formula, symmetry, method, states at the Fermi level [per eV per atom]
SrNiBi3, Pmn21, r²SCAN+rVV10, 0.51